Simulation summary

1. Bi2ZnBa [I4/mmm]: r²SCAN+rVV10, for the best-conducting or the mean polarisation energy of the lowest plasmon for the best-conducting or the mean polarisation 11.50 eV
2. GaKSi [P63/mmc]: evGW0 calculated band gap 0.82 eV